DD-PBE0 on HSE06 geometries predicts that the Hf-C pair (Hf_Zr–C_O) in monoclinic zirconium dioxide in P2_1/c (charge -1, spin 1/2, on the O site with 4 Zr at a mean 2.21 Å, about C1 symmetry, nucleus: Zr with 6 O at 2.05 to 2.31 Å and 1 C at 2.27 Å, 2.27 Å from the atom with the most spin) (remark: this charge is never the stable one; the isotropic part lacks core polarization) has an axial ⁹¹Zr hyperfine coupling b (A∥ = a + 2b) of -18.7 MHz.